DFT results

PBE+D3(BJ) run on trigonal ordered W0.5Mo0.5Se2 (P-3m1, trigonal), neutral W vacancy (V_{W}), 36-atom supercell, elemental reference states finished: defect formation enthalpy ΔHf = 4.92 eV
DFT-PBEsol run on wakefieldite (yttrium orthovanadate), neutral H at an interstitial site (H_{i}), 36-atom supercell, elemental reference states finished: defect formation enthalpy ΔHf = 0.81 eV
DFT (LDA) run on triclinic Bi2Sb4Te9 (P1, triclinic), neutral Te vacancy (V_{Te}) (site 6 of 9), 30-atom supercell, elemental reference states (remark: doubtful: it includes the strain energy of another functional's geometry) finished: defect formation enthalpy ΔHf = 1.96 eV
DFT-PBE run on tetragonal hafnium oxide, neutral Hf self-interstitial (Hf_{i}), O-rich chemical potentials, 24 atoms per supercell, biaxial ε∥ = +3% in (001) (remark: doubtful: it includes the strain energy of another functional's geometry) finished: defect formation enthalpy ΔHf = 14.57 eV
DFT-PBEsol run on cubic palladium (Fm-3m, cubic), neutral N at an interstitial site (N_{i}), 27-atom supercell, elemental reference states finished: defect formation enthalpy ΔHf = 1.33 eV
DFT (LDA) run on Ba2AlTaO6 (P4/mmm), neutral Ta vacancy, 40-atom cell, from the pure elements (remark: doubtful: it includes the strain energy of another functional's geometry) finished: defect formation enthalpy ΔHf = 15.82 eV
SCAN run on trigonal GeSi4C (P3m1, trigonal), neutral O at an interstitial site (O_{i}), 24-atom supercell, elemental reference states (remark: doubtful: it includes the strain energy of another functional's geometry) finished: defect formation enthalpy ΔHf = -3.24 eV
DFT (LDA) run on trigonal Ge2SbAlTe5 (P3m1, trigonal), neutral Te vacancy (V_{Te}) (next to 3 Ge and 3 Sb), 36-atom supercell, elemental reference states (remark: doubtful: it includes the strain energy of another functional's geometry) finished: defect formation enthalpy ΔHf = 2.03 eV